First-principles data

Co [P63/mmc], cleavage fracture on a (0001) plane decorated with Si_Co substitutional defects, 4.78 Si per nm² or 1 per 4 primitive cells of the plane, neutral cell, cut between atomic planes 1.98 Å apart / DFT-PBEsol / largest local moment μ_max for a cleavage gap opened by 0.25 Å without relaxation: 1.71 μB / largest local moment μ_max for a cleavage gap opened by 0.45 Å without relaxation: 1.74 μB / largest local moment μ_max for a cleavage gap opened by 0.51 Å without relaxation: 1.74 μB / largest local moment μ_max for a cleavage gap opened by 0.65 Å without relaxation: 1.75 μB / largest local moment μ_max for a cleavage gap opened by 0.9 Å without relaxation: 1.76 μB / largest local moment μ_max for a cleavage gap opened by 1.4 Å without relaxation: 1.76 μB